First-principles data

Within PBE, the (11-20) surface of hexagonal C2 Si1 Ta1 (P63mc, no. 186) (t_film = 8.0 Å) is found to have an E_vac − EF of 3.98 eV.
The (010) surface of orthorhombic Ge1 Sn1 V1 (Fdd2, no. 43) (t_film = 4.5 Å) was studied in PBE, where its E_vac − EF equals 4.32 eV.